Calculated properties

LDA run on Zr2ZnC [R-3m] finished: density of states within about 0.2 eV of the Fermi energy = 0.332 states/eV per atom, avg. Fermi velocity v_F = 4.750 10⁵ m/s